{"compound": "TiS₂–ZrSe₂ monolayer interface", "method": "r²SCAN+rVV10", "ideal work of separation (unrelaxed) [J m-2]": 0.254, "interlayer distance [Å]": 3.29, "work function Φ of the contact [eV]": 6.01, "vacuum level change (sheet-covered minus bare surface) [eV]": -0.131}
{"compound": "Be₃Co/a-SiO₂ interface", "method": "r²SCAN with HSE06 band edges", "remark": "a learned potential made the glass; doubtful", "φBp [eV]": 5.37}
{"compound": "cubic PtAl(111)/rhombohedral Al₄C₃(0001) interface", "method": "r²SCAN+rVV10 with HSE06 band edges", "remark": "this method failed a lab check: a barrier's change between two metals on one substrate", "φBn [eV]": 1.07, "φBp [eV]": 1.07}
{"compound": "fcc Ag(100) deposited on cubic KZnF₃(100)", "method": "r²SCAN+rVV10", "remark": "this method failed a lab check: work of separation", "interfacial work of separation [J m-2]": 0.787}
{"compound": "tetragonal Ba₄As₂O(001) deposited on orthorhombic Sr₃P₄(110)", "method": "r²SCAN+rVV10", "interfacial work of separation [J m-2]": 0.749, "shortest interatomic distance across the interface [Å]": 2.39, "potential step due to the interface dipole [eV]": -1.14}
{"compound": "hexagonal Ho(101̄0)/cubic NaCl(100) interface", "method": "r²SCAN+rVV10 with HSE06 band edges", "remark": "this method failed a lab check: a barrier's change between two metals on one substrate; 4f levels left out", "φBn [eV]": 0.963, "φBp [eV]": 5.72}
{"compound": "orthorhombic YCuS₂(100) deposited on cubic CdTe(100)", "method": "r²SCAN+rVV10", "interfacial work of separation [J m-2]": 0.617, "shortest interatomic distance across the interface [Å]": 2.60, "potential step due to the interface dipole [eV]": -0.627}
{"compound": "intermetallic ZrNi₂Al₅", "space_group": "I4/mmm", "method": "r²SCAN", "r²SCAN adhesion energy per unit area on magnesium (0001) [J m-2]": 1.75, "specific interfacial energy in contact with magnesium (0001) using the r2SCAN functional [J m-2]": 0.61, "r2SCAN wetting ratio with Mg(0001)": 1.437}